Simulation summary

r2SCAN with HSE06 band edges gives the Fe$_{3}$Si/Si(100) interface, with interfacial Se (remark: this method failed its lab check) an n-type barrier height of 0.57 eV and a p-type barrier height of 0.55 eV.
r2SCAN with HSE06 band edges predicts that Lu5Si3 on α-Ga2O3(0001) (remark: this method failed its lab check) has an n-type barrier height of -0.42 eV and a p-type barrier height of 5.05 eV.